DFT results

ordered Sn0.5Ge0.5O2 (Cmmm, #65), (001) plane strained biaxially by +2%, remaining dimensions unchanged / DFT (PBEsol) / mean NN distance: 1.957 Å / shortest center-to-vertex distance in the Sn coordination polyhedron: 2.048 Å / first-shell Sn bond distance (max.): 2.130 Å
Ag (Fm-3m, #225) / DFT (r2SCAN) (remark: doubtful) / total energy with respect to the R-3m structure: 1.92 meV atom⁻¹
GaAlCO (P3m1), at 10 GPa / DFT (PBEsol) / V/N: 11.3 Å^3/atom
europium telluride (EuTe) (Fm-3m, #225) / DFT (PBEsol) / ΔE_f: -1.70 eV/atom [measured: formation enthalpy = -389.9 kJ/mol, or -2.021 eV/atom (rock-salt, 298 K)]
wurtzite CdSe (P63mc), -0.5% uniaxial strain along [0001] / DFT-LDA / calculated E_g: 0.48 eV [measured: unstrained CdSe (α, P63mc): band gap = 1.74 eV (298 K)]
iron sulfide (FeS), isolated sheet, -0.75% in-plane uniaxial strain perpendicular to the shortest lattice vector / DFT (PBEsol) / work function: 4.87 eV
WMoTe4 (P21/m) / r2SCAN+D3(BJ) / lattice constant a: 6.296 Å / lattice constant b: 3.498 Å / unit-cell parameter c: 14.13 Å / ρ: 8.442 g/cm^3 / mean NN distance: 2.738 Å / conventional-cell β: 92.71 deg
indium selenide (InSe), isolated sheet, strained +1.5% along both in-plane axes / HSE06@PBE / EA: 4.57 eV
Nb4RuAlC2 (P-3m1) / DFT (PBEsol) / density of states within about 0.4 eV of the Fermi energy: 0.502 states/eV per atom
titanium tungsten oxide (TiWO5) (Pm, #6) / optB88-vdW (remark: doubtful: it includes the strain energy of another functional's geometry) / ΔE_f: -2.75 eV/atom
silver sulfide (Ag2S) (Cmcm, #63), Cmc21 symmetry before relaxation / MACE-MPA-0+D3(BJ) (machine-learned potential) (remark: doubtful: it relaxed to a cell whose proportions differ from the given one's by over 8%) / ΔE_f: -0.07 eV/atom [measured: Ag2S (α): formation enthalpy = -32 kJ/mol, or -0.111 eV/atom (298 K)]
Cu2InScO4 (P-3m1) / MACE-MPA-0 (machine-learned potential) / bulk modulus: 123 GPa